First-principles data

Formula	Case	Theory	Remark	Result
amorphous phase of InGaZnO4 (270 K/ps quench)	O atom (neighbours Zn at 1.93 Å (which has 4 O), Zn at 1.99 Å (5 O), Zn at 2.03 Å (6 O), In at 2.09 Å (5 O)), defect-free, quenched sample 7, 1 eV broadening, energy scale calibrated to ZnO's measured peak	r²SCAN with half a core hole	such values missed their lab check; a learned potential made the glass	onset energy of the oxygen K-edge NEXAFS spectrum at the 0.25 Mb level 531.34 eV; center of gravity of the O K-edge absorption from 528 to 548 eV 539.12 eV; O K-edge XAS peak position (1st of 4 peaks) 535.0 eV; hν at the 2nd of 4 O K-edge absorption maxima 536.6 eV; hν at O K-edge XAS peak 3 of 4 541.5 eV; photon energy of the 4th of 4 absorption maxima at the oxygen K edge 547.3 eV
indium zinc oxide (amorphous, 2 In per 1 Zn)	O atom (neighbours In at 2.11 Å (which has 5 O), In at 2.16 Å (5 O), In at 2.19 Å (6 O), In at 2.31 Å (6 O); 2.42 Å from the defect) at an O vacancy (charge 0; the missing O was bonded to 4 In; nearest metals In at 2.0 Å, In at 2.0 Å, In at 2.5 Å, In at 2.6 Å and In at 3.3 Å), 1 eV broadening, energy scale calibrated to ZnO's measured peak	r²SCAN with half a core hole	such values missed their lab check; a learned potential made the glass; it may ionize in a larger cell; includes a lasting rearrangement of the glass	onset energy of the oxygen K-edge NEXAFS spectrum at the 0.25 Mb level 531.09 eV; center of gravity of the O K-edge absorption from 528 to 548 eV 538.11 eV; O K-edge XAS peak position (1st of 3 peaks) 533.0 eV; hν at the 2nd of 3 O K-edge absorption maxima 537.0 eV; hν at O K-edge XAS peak 3 of 3 539.6 eV
indium gallium oxide (amorphous, 2 In per 1 Ga)	O atom (neighbours In at 2.02 Å (which has 5 O), In at 2.05 Å (5 O), In at 2.19 Å (6 O); 2.14 Å from the defect) at an O vacancy (charge +2; the missing O was bonded to 4 In; nearest metals In at 2.3 Å, In at 2.3 Å, In at 2.5 Å, In at 2.7 Å and Ga at 3.8 Å), 1 eV broadening, energy scale calibrated to ZnO's measured peak	r²SCAN with a full core hole	such values missed their lab check; a learned potential made the glass	onset energy of the oxygen K-edge NEXAFS spectrum at the 0.25 Mb level 531.31 eV; center of gravity of the O K-edge absorption from 528 to 548 eV 538.43 eV; O K-edge XAS peak position (1st of 3 peaks) 533.2 eV; hν at the 2nd of 3 O K-edge absorption maxima 538.6 eV; hν at O K-edge XAS peak 3 of 3 541.6 eV
amorphous oxide with a metal composition of In:Ga:Zn = 2:1:3	O atom (neighbours In at 2.11 Å (which has 5 O), In at 2.17 Å (6 O), In at 2.17 Å (6 O), In at 2.22 Å (6 O)), defect-free, quenched sample 7, 1 eV broadening, energy scale calibrated to ZnO's measured peak	r²SCAN with half a core hole	such values missed their lab check; a learned potential made the glass	onset energy of the oxygen K-edge NEXAFS spectrum at the 0.25 Mb level 531.51 eV; center of gravity of the O K-edge absorption from 528 to 548 eV 538.53 eV; O K-edge XAS peak position (1st of 2 peaks) 533.6 eV; hν at the 2nd of 2 O K-edge absorption maxima 539.2 eV
amorphous oxide with a metal composition of In:Ga:Zn = 3:2:1	O atom (neighbours Ga at 1.88 Å (which has 4 O), Ga at 1.93 Å (4 O), In at 2.13 Å (6 O); 1.45 Å from the defect) at an O vacancy (charge +2; the missing O was bonded to 1 In and 2 Ga; nearest metals Ga at 1.7 Å, In at 2.3 Å, Ga at 2.9 Å, Ga at 3.0 Å and In at 3.5 Å), 1 eV broadening, energy scale calibrated to ZnO's measured peak	LAK with a full core hole on r²SCAN geometries	such values missed their lab check; a learned potential made the glass	onset energy of the oxygen K-edge NEXAFS spectrum at the 0.25 Mb level 532.20 eV; center of gravity of the O K-edge absorption from 528 to 548 eV 538.19 eV; O K-edge XAS peak position (1st of 3 peaks) 534.4 eV; hν at the 2nd of 3 O K-edge absorption maxima 537.9 eV; hν at O K-edge XAS peak 3 of 3 545.4 eV
amorphous Ga-Zn oxide (Ga:Zn = 1:1)	O atom (of a hydroxyl; neighbours Ga at 1.89 Å (which has 4 O), Ga at 1.92 Å (4 O); H at 0.982 Å; 0.98 Å from the defect) at interstitial H (charge +1; as a hydroxyl; nearest metals Ga at 2.4 Å, Ga at 2.5 Å, Ga at 2.6 Å, Zn at 2.9 Å and Zn at 3.1 Å), 1 eV broadening, energy scale calibrated to ZnO's measured peak	r²SCAN with a full core hole	such values missed their lab check; a learned potential made the glass; includes a lasting rearrangement of the glass	onset energy of the oxygen K-edge NEXAFS spectrum at the 0.25 Mb level 534.50 eV; center of gravity of the O K-edge absorption from 528 to 548 eV 539.77 eV; O K-edge XAS peak position (1st of 2 peaks) 537.1 eV; hν at the 2nd of 2 O K-edge absorption maxima 538.7 eV
indium gallium oxide (amorphous, 1 In per 5 Ga)	O atom (neighbours Ga at 1.88 Å (which has 4 O), Ga at 1.98 Å (6 O), Ga at 2.00 Å (5 O), Ga at 2.30 Å (5 O)), defect-free, quenched sample 1, 1 eV broadening, energy scale calibrated to ZnO's measured peak	LAK with a full core hole on r²SCAN geometries	such values missed their lab check; a learned potential made the glass	onset energy of the oxygen K-edge NEXAFS spectrum at the 0.25 Mb level 532.87 eV; center of gravity of the O K-edge absorption from 528 to 548 eV 538.51 eV; O K-edge XAS peak position (1st of 3 peaks) 535.3 eV; hν at the 2nd of 3 O K-edge absorption maxima 537.7 eV; hν at O K-edge XAS peak 3 of 3 539.7 eV
amorphous oxide with a metal composition of In:Ga:Zn = 1:4:1	O atom (neighbours Ga at 1.91 Å (which has 5 O), Zn at 1.92 Å (4 O), In at 2.44 Å (6 O)), defect-free, quenched sample 3, 1 eV broadening, energy scale calibrated to ZnO's measured peak	r²SCAN with half a core hole	such values missed their lab check; a learned potential made the glass	onset energy of the oxygen K-edge NEXAFS spectrum at the 0.25 Mb level 531.32 eV; center of gravity of the O K-edge absorption from 528 to 548 eV 538.66 eV; O K-edge XAS peak position (1st of 4 peaks) 533.7 eV; hν at the 2nd of 4 O K-edge absorption maxima 537.5 eV; hν at O K-edge XAS peak 3 of 4 540.3 eV; photon energy of the 4th of 4 absorption maxima at the oxygen K edge 546.1 eV